Compound  Symmetry  Functional  Remark  Formation energy per atom [eV per atom]
monoclinic Hf6CN3  #6  LAK  doubtful: it includes the strain energy of another functional's geometry  -1.41